Calculated properties

Ga5NPAs3 [Imm2] was studied in GGA-PBEsol (remark: doubtful: the gap is so narrow that the bands may be crossed or inverted), where its calculated band gap equals 0.08 eV.

PdSrP [P6_3/mmc] was studied in HSE, where its calculated band gap equals 0.00 eV.

Al5CuPtNi [P4mm] was studied in SCAN, where its calculated band gap equals 0.00 eV.

Within WC, BaSrO2 [P-6m2] (+2% uniaxial strain along [11-20]) is found to have a calculated band gap of 2.64 eV.